Benchmark for SrPtSb (P-6m2)

Lattice constant a. Calculations give 4.532 Å with r2SCAN meta-GGA and 4.511 Å with GGA-PBEsol. Measurements give 4.504 Å (ordered AlB2 type).

Lattice constant c. Calculations give 4.444 Å with GGA-PBEsol and 4.54 Å with r2SCAN meta-GGA. In the lab it is 4.507 Å (ordered AlB2 type).